{"formula": "Mg3ZnCd", "sg": "Imm2", "case": "at 0.5 GPa", "xc": "PET-OMat-S (machine-learned potential)", "lowest zone-center optical phonon frequency (negative if imaginary) [cm-1]": 29.77}
{"formula": "W", "case": "+0.75% uniaxial strain along [110]", "xc": "r²SCAN", "λ": 0.256, "electron mean free path (EMFP) at room temperature [nm]": 19.27, "lab value": "unstrained W (Im-3m): electron–phonon coupling constant = 0.29 (empirical value)"}
{"formula": "Zn5BeSSe5", "sg": "Pm, No. 6", "xc": "HSE06", "theoretical Eg (direct) [eV]": 2.768}
{"formula": "MnLaAs", "sg": "P4/nmm, No. 129", "xc": "BEEF-vdW", "heat of formation [eV/atom]": -0.67}
{"formula": "KPF6", "sg": "R-3, No. 148", "xc": "r²SCAN", "lowest zone-center optical phonon frequency (negative if imaginary) [cm-1]": 55.31, "mean electronic dielectric constant ε∞": 1.876, "long-wavelength index of refraction (isotropic average)": 1.370, "double refraction (ne − no)": 0.011}
{"formula": "HgCd3S2Te2", "sg": "P3m1, No. 156", "case": "at 6 GPa", "xc": "HSE06", "lowest zone-center optical phonon frequency (negative if imaginary) [cm-1]": 10.74}
{"formula": "HgBeGe2As4", "sg": "I-42m, No. 121", "xc": "HSE06", "atomic volume [Å³ per atom]": 22.3}
{"formula": "CrMgCa2O6", "sg": "I4/m, No. 87", "xc": "PBEsol", "heat of formation [eV/atom]": -2.47}